With r2SCAN, we obtain for the (100) facet of V5W2Cr (I4/mmm, tetragonal) (8.5-Å-thick slab) a work function φ of 4.85 eV. Calculations on substitutional Hg on the Ag site (Hg_Ag) in AgGa3As2Se2 (P-4m2, tetragonal) (1/4 substitution) with r2SCAN yield an energy of substitution of 0.93 eV. With AM05, we obtain for substitutional Hf on the Ti site (Hf_Ti) (next to 3 C) in Ti5Al2C2N (R-3m, rhombohedral) (1/20 substitution) an average DOS within approximately ±0.4 eV of the Fermi level of 0.393 states/eV per atom. Calculations on the (110) facet of MoIr (P4/mmm, tetragonal) (9.7-Å-thick slab) with r2SCAN yield a surface energy γ of 3.40 J m⁻². Calculations on P substituting for S in KAuCdS2 (P2/c) (1 in 12) with r2SCAN yield a total spin moment per cell of 1 μB and a largest single-site spin moment (m_max) of 0.323 μB. With PBEsol, we obtain for Au8Al (I4/mmm, tetragonal) an average DOS within approximately ±0.4 eV of the Fermi level of 0.326 states/eV per atom. With r2SCAN, we obtain for Nb2WCrC2 (P4mm, tetragonal) an average DOS within approximately ±0.4 eV of the Fermi level of 0.495 states/eV per atom. Calculations on substitutional S on the O site (S_O) (4-fold site) in M-type GdTaO4 (C2/c, monoclinic) (1/16 substitution) with PBEsol yield a lattice parameter a of 7.137 Å, a unit cell dimension b of 11.15 Å, a lattice parameter c of 5.151 Å, an average distance from the impurity site to its closest neighbour of 2.389 Å and a relative change in mean atomic volume of 4.728 %. With r2SCAN, we obtain for Ba2SrAlO (P4/mmm, tetragonal) an elastic modulus C33 of 65.21 GPa, an elastic modulus C44 of 25.57 GPa, a Hill-averaged Poisson ratio of 0.255, an isotropic aggregate V_P of 3.878 km/s, a polycrystalline shear wave velocity of 2.223 km/s and a θ_D from elastic constants of 233.8 K. With PET-OMAD-S (machine-learned potential), we obtain for SrYAuS3 (P21/m, monoclinic) a θ_D from elastic constants of 234.9 K. With mBEEF, we obtain for La2CoAuC (P4/mmm) an average volume per atom of 20.6 Å^3/atom. Calculations on a thin (10-10)-oriented layer of MgIn2As2 (film thickness ~10 Å, plane indexed on the ordered lattice, Al replacing the outermost In atoms) with WC (remark: doubtful) yield an average DOS within approximately ±0.2 eV of the Fermi level of 0.573 states/eV per atom.